At the r2SCAN+U level, triclinic CrGaMn₂O₆ in #1 (remark: without LO-TO splitting) shows a top zone-centre optical mode of 660 cm⁻¹.
At the r2SCAN+U level, triclinic CrAl₃Ca₄SiBO₁₄ in #1 (remark: without LO-TO splitting) shows a top zone-centre optical mode of 1049 cm⁻¹.
At the r2SCAN+rVV10 level, NpI3 in Cmcm (remark: without LO-TO splitting) shows a top zone-centre optical mode of 130 cm⁻¹.
According to r2SCAN meta-GGA, Y3Pd in Pnma (remark: without LO-TO splitting) has a top zone-centre optical mode of 164 cm⁻¹.